Calculated properties

lone P ad-atom on Al(110); transition-state theory on PBEsol with r2SCAN+rVV10's prefactor (remark: the same calculation in r2SCAN+rVV10 missed its lab check on barriers); rate per path of hopping in the easiest direction (25 °C): 0.39 s⁻¹; rate per path of hopping in the easiest direction (100 °C): 140 s⁻¹; rate per path of hopping in the easiest direction (250 °C): 110000 s⁻¹; rate per path of hopping in the easiest direction (400 °C): 4.2e+06 s⁻¹
amorphous indium-zinc oxide (2:1 In:Zn), Zn atom (bonded to 5 O at 1.86 to 2.39 Å), no defects, quench #7; r²SCAN (remark: such values missed their lab check; a learned potential made the glass); quadrupole coupling C_Q of ⁶⁷Zn: -30.9 MHz; field-gradient asymmetry η: 0.56
amorphous indium gallium zinc oxide with an atomic ratio of In:Ga:Zn = 1:1:4, Zn atom (bonded to 4 O at 1.93 to 2.04 Å), no defects, quench #5; HSE06 on r2SCAN geometries (remark: such values missed their lab check; a learned potential made the glass); quadrupole coupling C_Q of ⁶⁷Zn: 19.9 MHz
tungsten carbide W$_{2}$C (space group P$\bar{3}$1m, no. 162), O diffusing interstitially, fastest diffusion direction, in the (001) plane, p(H$_{2}$O) = p(H$_{2}$) = 1 bar, assuming a dilute solution and no compound formation; r2SCAN + harmonic transition-state theory (remark: not checked against measurements); log10 of the permeability in atoms/(m s) (100 °C): -19.0; log10 of the permeability in atoms/(m s) (400 °C): -1.7; log10 of the permeability in atoms/(m s) (800 °C): 6.4
amorphous indium gallium zinc oxide with an atomic ratio of In:Ga:Zn = 3:1:1, O atom (neighbours Zn at 1.94 Å (which has 4 O), Zn at 1.96 Å (4 O), In at 2.09 Å (6 O), In at 2.29 Å (5 O)), quenched, defect-free, sample ID 6, 1 eV broadening applied, energy calibrant: measured ZnO peak; r2SCAN with half a core hole (remark: not checked against measurements; a learned potential made the glass); peak cross-section of the O K-edge absorption (1st of 3 peaks): 1.09 Mb; peak cross-section of the O K-edge absorption (2nd of 3 peaks): 0.87 Mb; peak cross-section of the O K-edge absorption (3rd of 3 peaks): 0.55 Mb
hafnon (HfSiO$_{4}$), Au diffusing interstitially, path: the lowest for long-range travel along one line, charge +1; PBEsol (remark: not checked against measurements); migration barrier: 0.20 eV; migration volume (positive if pressure raises the barrier): -0.4 Å³; slope of the migration barrier with tensile biaxial strain in the (001) plane: -9 meV/%; slope of the migration barrier with tensile strain under uniaxial stress along [100]: -4 meV/%
missing Si atom near the SiO$_{2}$/4H-SiC(11$\bar{2}$0) interface, 0.7 Å into the 4H-SiC from interface 1, at a site bonded to 3 C + 1 O, Fermi level at the VBM of 4H-SiC, against Si; HISS (remark: one site in one model; the defect moves or rebonds away from this site; includes a wider rearrangement of the stack; its rebonding leaves an atom further out short of a bond; not checked against measurements); formation energy (charge -1): 9.18 eV
reaction Si$_{2}$H$_{6}$* → SiH$_{3}$SiH$_{2}$* + H* on Si-terminated IrSi(011) (axes b < a < c) precovered with 5.1 F per nm², surface cell area 1.57 nm²; harmonic transition-state theory on RPBE//rev-vdW-DF2 (remark: an adsorbed state may be short-lived; it may split as it lands; the reactant is unbound in this method, so this means little); log10 of the forward rate constant in s⁻¹ (200 °C): 10.3; log10 of the forward rate constant in s⁻¹ (300 °C): 10.7; log10 of the forward rate constant in s⁻¹ (400 °C): 10.9
bilayer of H-WSeTe (Te-W-Se from the bottom) on H-WSeTe (Se-W-Te from the bottom) sliding from AbA BcB to AbA CaC stacking, atomic planes listed from the bottom, A/B/C for anions and a/b/c for cations; LDA (remark: not checked against measurements); energy of a shear domain wall (Frenkel-Kontorova model): 1.009 eV/nm; energy of a tensile domain wall (Frenkel-Kontorova model): 1.554 eV/nm; width of a tensile domain wall (Frenkel-Kontorova model): 5.99 nm
gas-phase reaction BBr$_{3}$ + CH$_{3}$CH(CH$_{3}$)OH → BBr$_{2}$OCH(CH$_{3}$)$_{2}$ + HBr; PBE0-D3(BJ)//ωB97X-D3(BJ) (remark: the same calculation in ωB97M-V missed its lab check on activation energies); activation enthalpy at 298 K (from separated reactants, singlet path): -6.5 kJ/mol
Al3Sc (space group Pm-3m), randomly placed interstitial F atoms, 12.0 per 100 lattice sites, atoms at rest, averaged over directions; PBEsol + Kubo-Greenwood (remark: not checked against measurements; the interstitials may not be on their most stable site; not fully relaxed); residual resistivity: 120 μΩ cm; residual resistivity per defect concentration: 10 μΩ cm per % of sites
monoclinic HfO2 (space group P21/c), F on O's site next to Mg on Hf's site, charge 0, spin 1/2, on the O site with 3 Hf at a mean 2.08 Å, about C1 symmetry, nucleus: Hf with 7 O at 2.03 to 2.22 Å, 2.17 Å from the atom with the most spin; HSE06 (remark: this charge is never the stable one); net spin on the atom (in its Voronoi cell): -0.011 electrons; net s spin on the atom (in its PAW sphere): -0.001 electrons; net p spin on the atom (in its PAW sphere): -0.001 electrons; net d spin on the atom (in its PAW sphere): -0.012 electrons
2H-stacked WSe$_{2}$ (P63/mmc) in which rhenium substitutes for 3.12% of the tungsten atoms (impurity density 5.0×10²⁰ cm⁻³), bulk van der Waals crystal, ordered neutral dopants, lattice fixed at undoped-host r2SCAN+rVV10 values, mm2 (C2v) site, without spin-orbit coupling; r2SCAN on r2SCAN+rVV10 geometries (remark: not checked against measurements; another form is close in energy, and other methods may prefer it); shift of the valence band edge on doping (aligned at the host's cores): -0.023 eV; spectral weight kept by the valence band edge: 98 %; share of the valence band edge on Re: 2.5 %; spin splitting of the valence band edge (minority minus majority): 0.025 eV
amorphous phase of As$_{2}$Se$_{3}$, reaction As-Se + HF → As-F + H-Se of one molecule with one As-Se bond, lowest-lying among such bonds considered; r2SCAN+rVV10 (remark: this method missed its lab check on reaction energies; a learned potential made the glass); reaction energy (from the free gas and the empty glass, negative if favourable): 0.01 eV
acetic acid adsorbed on amorphous Si3N4 with 4.3 F and 4.3 NH per nm², associative (non-dissociative) adsorption at 0.86 nm⁻²; r2SCAN+rVV10 (remark: one small patch, and a learned potential made the glass; the surface is metastable, as it has a lower form; at best metastable, as a reacted form is lower in r2SCAN+rVV10); net Bader charge on the adsorbate: -0.02 e; vacuum level shift on adsorption: -0.29 eV
coherent, periodic (001) multilayer of perovskite-phase SrTiO$_{3}$ and SrZrO$_{3}$, 1+3 cation planes per period, relaxed, P1c1, axes of the pseudocubic cell with a ≤ b; r2SCAN+rVV10 (remark: not checked against measurements); lattice constant a: 4.067 Å; lattice constant b: 4.067 Å; lattice constant c: 4.044 Å; volume per formula unit: 66.89 Å³; mean bond angle at the anions that join octahedra: 158.4 degrees; largest deviation of a cell angle from 90°: 0.1 degrees
amorphous indium gallium zinc oxide with an atomic ratio of In:Ga:Zn = 1:2:1, In atom (bonded to 6 O; 3.68 Å from the defect) at interstitial H (charge -1; as H on metal; nearest metals Ga at 1.5 Å, Ga at 2.6 Å, Ga at 2.8 Å, Ga at 3.4 Å and Zn at 3.4 Å); r²SCAN (remark: such values missed their lab check, which had only other elements; a learned potential made the glass; usually not the lowest form at this charge; includes a lasting rearrangement of the glass); quadrupole coupling C_Q of ¹¹⁵In: 192 MHz; field-gradient asymmetry η: 0.42
a Ga vacancy near the interface of HfO2 on GaN(0001), 1.6 Å into the GaN from interface 2, the N face, (000-1), of GaN against HfO2, at a site bonded to 4 N; HSE06 (remark: one site in one model; the defect moves or rebonds away from this site; includes a wider rearrangement of the stack; not converged with the cell's size; this method missed its lab check; includes rebonding); mass-weighted displacement ΔQ between the charge states (+4/+2): 14.1 amu^½ Å
4H-SiC(000-1), with one H on each top C atom, etch step (*Si)CH3 + *Si-H → *Si-*Si + CH4(g) (CH4 leaving, with a neighbour's H; once the site has reacted with 2 H2), 0.98 nm² cell; HSE06-D3(BJ)//r2SCAN+rVV10 with a ωB97M-V cluster correction (remark: not checked against measurements; may include the relief of strain in an etched pit; on the hexagonally stacked one of this polytype's two terraces; other bonds change too); reaction energy (to the adsorbed products, before desorption): -0.78 eV
gas-phase dissociative ionization e⁻ + LaEt2(OH) → LaEt(OH)⁺ (rearranged) + C2H5 + 2 e⁻; r2SCAN-D4//ωB97X-D3(BJ) (remark: not checked against measurements); thermochemical threshold energy at 0 K: 7.08 eV
cubic BAs (space group F-43m), C on As's site next to Si on B's site, charge 0, C3v symmetry, local vibrational mode: the 7th highest of 9, 2-fold degenerate, in a phonon gap; r²SCAN; share of the mode's kinetic energy (on the defect's Si): 0.54; share of the mode's kinetic energy (on the defect's C): 0.10; share of the mode's kinetic energy (on a B 1.72 Å from the defect's C, the highest in share of 3 such): 0.07; share of the mode's kinetic energy (on a B 1.72 Å from the defect's C, the 2nd highest in share of 3 such): 0.07; share of the mode's kinetic energy (on a B 1.72 Å from the defect's C, the 3rd highest in share of 3 such): 0.07; share of the mode's kinetic energy (on an As 2.33 Å from the defect's Si, the highest in share of 3 such): 0.04
amorphous SiO$_{2}$ with a surface F coverage of 4.1 nm⁻², etch step (*O)SiF3 + CF2(g) → SiF3-CF2-*O (CF2 inserting into the Si-O back bond; once the site has reacted with 2 HF), site Si initially bonded to F (1.56 Å), F (1.57 Å), F (1.57 Å) and O (1.60 Å), breaking the 1.60 Å bond, 1.45 nm² cell; HSE06-D3(BJ)//r2SCAN+rVV10 with a ωB97M-V cluster correction (remark: r2SCAN+rVV10 missed its lab check on barriers; one patch of a glass that a learned potential made; one site of one small amorphous model; the surface is metastable, as it has a lower form); activation barrier (from the adsorbed state): 1.13 eV; transition-state energy (relative to the separated reactants): 0.90 eV; reverse barrier: 1.06 eV; overall barrier (largest rise from any state to a later one): 1.13 eV
a free-standing (111) film of 5 cation layers cut from cubic (fluorite, Fm-3m) CeO2, with 3 NH3 taken up on each face per 51 Å² cell; PBEsol on r2SCAN+rVV10 geometries (remark: not checked against measurements); surface energy (mean of both faces, relative to the crystal and free NH3 at 0 K): 0.4 J/m2; energy relative to the bulk cubic (fluorite, Fm-3m) phase and free NH3 at 0 K: 113.9 meV per cation; energy change from the bare film (per NH3 taken up, negative if favorable): -0.498 eV
clean Si$_{0.5}$Ge$_{0.5}$(100)-p(2×2) with buckled dimers, surface Si atom (bonded to Si and Ge, and to O of the adsorbate; 0.6 Å below the adsorbate-free surface's top heavy atom) beside reacted O3 (split into 3 × O (on Si)), θ = 0.82 nm⁻²; r2SCAN on r2SCAN+rVV10 geometries (remark: one random arrangement of the alloy; other products may be lower); Bader charge of Si (ground state): 0.83 e
amorphous indium-zinc oxide (1:3 In:Zn), O atom (bonded to 2 In and 2 Zn at 1.94 to 2.24 Å), no defects, quench #5; r²SCAN (remark: such values missed their lab check; a learned potential made the glass); quadrupole coupling C_Q of ¹⁷O: -2.71 MHz; field-gradient asymmetry η: 0.69
gas-phase ion-pair formation e⁻ + PCl2(SMe) → PCl2⁻ + SMe⁺ (rearranged) + e⁻; CCSD(T)//ωB97X-D3(BJ) (remark: not checked against measurements); thermochemical threshold energy at 0 K: 8.90 eV
HfZrO4 (space group Pc), Sc on Hf's site next to Ti on Hf's site, polar orthorhombic phase, Hf and Zr in alternate (001) planes, charge 0, spin 1/2, about C1 symmetry, nucleus: Zr with 7 O at 2.03 to 2.26 Å, 3.16 Å from the atom with the most spin; HSE06 (remark: a lower, rearranged state exists); net spin on the atom (in its Voronoi cell): -0.004 electrons; net d spin on the atom (in its PAW sphere): -0.003 electrons
a-InGaZnO$_{4}$ (cooling rate 3 K/ps), metal atom (of those within 4 Å) whose 1s level changes most at interstitial H (charge +1); r²SCAN (remark: such values missed their lab check, which had only other elements; a learned potential made the glass; some sites include a lasting rearrangement of the glass); size of the quadrupole coupling C_Q of ¹¹⁵In (mean over 18 sites where that is In): 255 MHz; size of the quadrupole coupling C_Q of ¹¹⁵In (lowest of 18 sites where that is In): 139 MHz; size of the quadrupole coupling C_Q of ¹¹⁵In (highest of 18 sites where that is In): 359 MHz; scatter (1σ) of the size of the quadrupole coupling C_Q of ¹¹⁵In (over 18 sites where that is In): 60 MHz; size of the quadrupole coupling C_Q of ¹¹⁵In (mean over the 9 sites where it's bonded to 5 O): 277 MHz; size of the quadrupole coupling C_Q of ¹¹⁵In (mean over the 9 sites where it's bonded to 6 O): 232 MHz
gas-phase ion-pair formation e⁻ + Y(NMe2)3 → Y(NMe2)2⁺ + NMe2⁻ + e⁻; ωB97M-V//ωB97X-D3(BJ) (remark: not checked against measurements); thermochemical threshold energy at 0 K: 8.22 eV
H at the Σ7(321)[$\bar{1}$11] symmetric tilt GB in bcc W, interstitial impurity, 1.06 impurity atoms per nm²; LAK + Landauer transport (remark: the same calculation in r2SCAN missed its lab check on pure metals' clean boundaries; may not be converged); specific resistance added to the clean boundary's: -0.040 fΩ m²; specific resistance: 1.33 fΩ m²; mean electron reflection probability: 49.1 %; Landauer conductance per area: 0.3692 ×10¹⁵ S/m²
single layer of SnS-type SnGeSSe with Ge and Se in the upper sublayer and Sn and S in the lower sublayer, relaxed from a polar initial structure; PBEsol with spin-orbit coupling (remark: not checked against measurements); valence band maximum relative to the vacuum above (at 0.80 of the way from Γ to X): -4.589 eV; conduction band minimum relative to the vacuum above (at 0.85 of the way from Γ to Y): -3.675 eV
conversion of aqueous [Bi(HSO$_{4}$)(H$_{2}$O)$_{7}$]²⁺ to [Bi(SO$_{4}$)(H$_{2}$O)$_{6}$]⁺ and H⁺ accompanied by loss of one H$_{2}$O, ligand, in any protonation state: sulfate; r2SCAN-D4/SMD//B3LYP-D4 with 12 explicit outer waters (remark: the same calculation in ωB97M-V/SMD missed its lab check; the method's mean absolute error on like measurements is 2.6 log units); pKa at 25 °C: -5.8